| compound | space group | system | functional | remark | result |
|---|---|---|---|---|---|
| VTaB₄ | Pmma | - | rVV10+SOC | - | DOS within ~0.4 eV of EF 0.413 states/eV per atom |
| InHf₂P | P6₃/mmc | +1.5% (0001) biaxial strain | HSE06 | - | DOS within ~0.2 eV of EF 0.234 states/eV per atom |
| In₂MoNaF₆ | Fm-3m | - | PBEsol+DMFT | - | calculated band gap 3.3 eV |
| VMo₂WSe₈ | P3m1 | - | HSE06+D3(BJ) | - | magnetic moment per atom 0.1 μB/atom |
| Sb₄S₃ | R-3m | - | r2SCAN+rVV10 | - | V/N 26 Å³/atom |
| NiPt₂Co₃Pd₂ | I-4m2 | +1.5% (100) biaxial strain | r2SCAN | - | magnetic moment per atom 1.1 μB/atom |
| Co₂NiTi | P4/mmm | - | r2SCAN | doubtful | formation energy -0.3 eV atom⁻¹ |
| AuAgPd2In2 | P3m1 | +3% biaxial strain in the (0001) plane | r2SCAN | - | V/N 18 Å³/atom |